DFT results

| Compound | Space group | Case | Theory | Remark | E_surf [J m⁻²] | measured |
|---|---|---|---|---|---|---|
| ZrTaC2 | R-3m | (11-20) surface, 6.4 Å film | DFT (PBEsol) | - | 3.58 | - |
| cubic Li2AgSn(110) surface | F-43m | 4.7 Å thick film | DFT (PBE) | - | 0.63 | - |
| zinc-blende GaAs | F-43m | (110) surface, 10.2 Å film | MACE-MPA-0 (machine-learned potential) | - | 0.58 | surface energy = 0.86 J/m² (zinc-blende, (110) face) |
| tetragonal TiNiSi(100) surface | P4/nmm | 5.4 Å thick film | MACE-MPA-0 (machine-learned potential) | - | 2.32 | - |
| monoclinic HfMoO5(010) surface | Cm | 7.7 Å thick film | DFT (PBEsol) | - | 0.30 | - |
| alpha-PbF2(010) surface | - | 7.8 Å thick film | rVV10 | doubtful: it includes the strain energy of another functional's geometry | 0.47 | - |
| orthorhombic TaWGe2Si2(010) surface | Amm2 | 7.0 Å thick film | MACE-MPA-0 (machine-learned potential) | - | 1.48 | - |
| beta-Sn | I41/amd | (001) surface, 11.1 Å film | DFT-LDA | doubtful: it includes the strain energy of another functional's geometry | 0.58 | Sn (I41/amd): mean surface energy = 0.685 J/m² (in Sn vapour, wire stretching) |
| wurtzite GaN(10-10) surface | - | 5.5 Å thick film | Tersoff (force field) | - | 1.88 | - |
| tetragonal LiCu2P2(100) surface | I4/mmm | 7.8 Å thick film | SevenNet-l3i5 (machine-learned potential) | - | 0.60 | - |
| monoclinic B3N2As(100) surface | C2/m | 16.2 Å thick film | DFT-LDA | doubtful: it includes the strain energy of another functional's geometry | 0.43 | - |
| orthorhombic Co3Pd(100) surface | Imm2 | 7.7 Å thick film | DFT (PBEsol) | - | 2.47 | - |
| orthorhombic HfTi2N3(001) surface | Immm | 13.7 Å thick film | DFT (PBE) | doubtful: it includes the strain energy of another functional's geometry | 2.65 | - |
| monoclinic Al6AsP2Sb3(010) surface | Cm | 18.6 Å thick film | r2SCAN meta-GGA | doubtful: it includes the strain energy of another functional's geometry | 0.64 | - |
| MgZn3S4 | Pmn21 | (100) surface, 7.7 Å film | DFT (PBEsol) | - | 0.48 | - |
| orthorhombic Pb4SnS5(010) surface | Immm | 11.6 Å thick film | DFT-LDA | - | 0.28 | - |